Calculated properties

HSE12s gives RuPt4NiAl4 in Amm2 a calculated band gap of 0.00 eV.